{"compound": "InSb(110) clean surface", "system": "reaction AsH3(g) → AsH2* + H* (dissociative adsorption; AsH2 goes to the In atom and H to the Sb atom) at two bonded surface atoms (bare In and bare Sb), 1.80 nm² cell", "method": "ωB97M-V//r2SCAN+rVV10", "remark": "r2SCAN+rVV10 missed its lab check on barriers", "activation energy with respect to the adsorbed reactant [eV]": 1.54, "apparent barrier referenced to separated reactants [eV]": 0.95, "energy barrier of the reverse step [eV]": 1.18}
{"compound": "monoclinic HfO2", "system": "Sn–C complex (Sn_{Hf}–C_{O}), on the O site with 4 Hf neighbours at a mean 2.20 Å, net spin 2 μB at charge 0 and 1 μB at charge -1, in a metastable form at charge 0", "method": "HSE06", "remark": "one charge is never the lowest (negative U); the host also self-traps holes; such barriers missed their lab check, and real ones can be far lower", "height of the crossing point above the initial-state minimum in the configuration coordinate diagram, hole capture at q = -1 [eV]": 0.78, "nonradiative hole capture barrier in the Marcus approximation, charge state -1 before capture [eV]": 0.66}
{"compound": "clean (100)-oriented MgO surface", "system": "O atom (bonded to C and Si, and to Mg of the surface; one of 4 alike) of intact adsorbed Si(OEt)4, coverage 0.71 per nm²", "method": "PBEsol ΔSCF on r2SCAN+rVV10 geometries", "remark": "its lab check passed, but had no case like this", "O 1s core-level binding energy (CLBE, from the surface's pre-adsorption vacuum level, aligned to one measured peak) [eV]": 536.53, "binding energy offset of the oxygen 1s photoemission peak from the substrate's own peak [eV]": 2.49}
{"compound": "the reaction SiClI* → SiI* + Cl* on Ni/Si-terminated NiSi(010) (axes b < a < c)", "method": "r2SCAN+rVV10//rev-vdW-DF2", "remark": "the same calculation in rev-vdW-DF2 missed its lab check", "activation energy from the adsorbed reactant [eV]": 0.74}
{"compound": "a bilayer of GaSe-type GaInS2 (S-Ga-In-S from the bottom) on HfSe2 in AbC CbbC stacking", "system": "sites lettered from the bottom, anions in capitals, strained to a common lattice", "method": "optB86b-vdW", "remark": "not checked against measurements; sensitive to the choice of valence shells", "energy relative to AbC AccA stacking [meV per unit cell]": 76.01, "spacing of the atomic planes bounding the van der Waals gap [Å]": 3.670}
{"compound": "protolytic elimination of HF from RuH2(O)F2 + H2 to form RuH3(O)F in the gas phase", "method": "ωB97X-D3(BJ)", "r_H–H (reacting bond, reactant 2) [Å]": 0.76, "bond order (Mayer) of the second reactant's H-H bond involved in the reaction": 1.00}
{"compound": "alpha-Al2O3", "system": "Zr–Ge complex (Zr_{Al}–Ge_{Al}), charge -1, spin 1/2, about C3 symmetry, nucleus: O with 3 Al at 1.82 to 1.92 Å and 1 Ge at 2.00 Å, 2.0 Å from the atom with the most spin, mean of 3 alike", "method": "r2SCAN on HSE06 geometries", "¹⁷O quadrupolar coupling constant CQ [MHz]": -1.79, "N↑ − N↓ in the atom's Voronoi cell [electrons]": 0.068}
{"compound": "SiH2I2* → SiHI2* + H* on the Si-terminated tetragonal MoSi2(112) surface with 2.4 (CH3)3CN/nm² preadsorbed", "system": "1.65 nm² cell", "method": "optB88-vdW//rev-vdW-DF2", "remark": "the same calculation in rev-vdW-DF2 missed its lab check on clean surfaces' barriers; the barrier may be too low, as DFT didn't follow the whole path", "activation energy from the adsorbed reactant [eV]": 0.54, "Ea,rev (from separately adsorbed products) [eV]": 1.56, "Ea,app (from the gas-phase reactant) [eV]": -0.03}
{"compound": "amorphous InGaZnO4 quenched at 3 K/ps", "system": "O atom (bonded to 2 Ga and 1 Zn; to 1 In and 2 Ga without the defect; 3.48 Å from the defect) at interstitial H (charge -1; as a hydroxyl; nearest metals Zn at 2.5 Å, In at 2.5 Å, Zn at 2.5 Å, In at 2.6 Å and Zn at 2.6 Å)", "method": "r²SCAN", "remark": "not checked against measurements; a learned potential made the glass; it may ionize in a larger cell; metals trap two of the electrons, and in HSE06 such forms are almost never as stable as charge +1; includes a lasting rearrangement of the glass; without the cell's charged background, about 0.2 eV higher per unit of positive charge; with the core hole its sign may differ", "initial-state O 1s core-level binding energy shift relative to the O average in the defect-free film [eV]": -0.14, "ΔEB(O 1s, initial state) with respect to the same site in the defect-free cell [eV]": -0.61}
{"compound": "a-In–Ga–Zn–O with cation ratio In:Ga:Zn = 1:1:2", "system": "Ga atom (bonded to 4 O; 3.21 Å from the defect) at an O vacancy holding two H (charge +2; as one H on metal and a hydroxyl; the missing O was bonded to 1 Ga and 2 Zn; nearest metals Ga at 1.9 Å, Zn at 2.0 Å, Zn at 2.5 Å, Ga at 3.3 Å and Zn at 3.4 Å)", "method": "r²SCAN", "remark": "not checked against measurements; a learned potential made the glass; without the cell's charged background, about 0.2 eV higher per unit of positive charge; with the core hole its sign may differ", "initial-state Ga 1s core-level binding energy shift relative to the Ga average in the defect-free film [eV]": 0.13, "ΔEB(Ga 1s, initial state) with respect to the same site in the defect-free cell [eV]": 0.14}
{"compound": "beta-Ga2O3", "space_group": "C2/m", "system": "Li on Ga's site, charge -1, spin 1/2, on the Ga site with 4 O at a mean 1.84 Å, about Cs symmetry, nucleus: Ga with 4 O at 1.83 to 1.86 Å, 4.27 Å from the atom with the most spin", "method": "DD-PBE0 on HSE06 geometries", "remark": "the isotropic part lacks core polarization", "Fermi contact term for ⁶⁹Ga [MHz]": -3.57, "anisotropic part (A∥ − a_iso)/2 of the ⁶⁹Ga hyperfine interaction [MHz]": 0.23}
{"compound": "layered hexagonal (held flat) GaN with Be on 4.17% of the cation sites and Zr on 4.17% of the cation sites", "system": "stress-free, one quasi-random Ga44Be2Zr2N48 cell", "method": "r²SCAN", "remark": "the same calculation in HSE06 missed its lab check", "theoretical bandgap energy (counting any defect levels) [eV]": 1.86}
{"compound": "SiH2I2* → SiHI2* + H* on Co/Si-terminated CoSi(100) with 0.6 iPr-dad per nm²", "system": "1.56 nm² cell, iPr-dad: 1,4-diisopropyl-1,4-diazabutadiene", "method": "r2SCAN+rVV10//rev-vdW-DF2", "remark": "the same calculation in rev-vdW-DF2 missed its lab check on clean surfaces' barriers; the slab's lower magnetic state isn't used", "Ea,app (from the gas-phase reactant) [eV]": -2.58}
{"compound": "amorphous indium-zinc oxide (1:2 In:Zn)", "system": "O atom (bonded to 2 In and 3 Zn; to 2 In and 2 Zn without the defect; 2.53 Å from the defect) at interstitial H (charge -1; as H on metal; nearest metals Zn at 1.6 Å, Zn at 1.9 Å, In at 2.2 Å, Zn at 3.0 Å and In at 3.4 Å)", "method": "r²SCAN", "remark": "such values missed their lab check; a learned potential made the glass; usually not the lowest form at this charge", "nuclear quadrupole coupling constant C_Q of ¹⁷O [MHz]": 1.71, "quadrupole asymmetry parameter η": 0.77}
{"compound": "hydroxylated m-ZrO2(-111) with 4.5 bridging OH/nm²", "system": "band of the Hf-O stretch of O bonded to Hf and Zr (one mode per cell) at the reacting site before the step O-H* + O-HfCl3* → (O)2HfCl2* + HCl (earlier: HfCl4 binds at O-H and loses Cl as HCl), 1.3 nm² cell", "method": "r2SCAN+rVV10", "remark": "such values missed their lab check in r2SCAN+rVV10", "harmonic frequency [cm^-1]": 737, "harmonic wavenumber ν̃ of the deuterated analogue (D instead of H) [cm^-1]": 740}
{"compound": "aqueous cleavage of the Si-O bond of Si(OH)3-OAs(OH)2 (a cluster model of arsenic-doped oxide) by OH⁻ with N(CH3)4⁺", "system": "3 further explicit waters, etchant at 1 mol/L, its parts already together, associative path", "method": "PBE0-D3(BJ)/SMD//B3LYP-D4", "remark": "this method missed its lab check", "Gibbs free energy barrier at 25 °C (largest rise from the reactants or any preceding minimum) [kJ/mol]": 47.7, "decadic logarithm of the Eyring–Polanyi rate per bond in s⁻¹ at 25 °C with the pre-formed etchant complex at 1 mol dm⁻³": 4.4}